Simulation summary

With r2SCAN with HSE06 band edges, we obtain for H at an interstitial site (H(i)) in Bi2PdRuHf2 (No. 122) (in the growth that favours it most) an E_f(q = +1, EF = E_VBM) of 0.73 eV, an E_f(q = 0, EF = E_VBM) of 1.28 eV and an E_f(q = -1, EF = E_VBM) of 2.06 eV.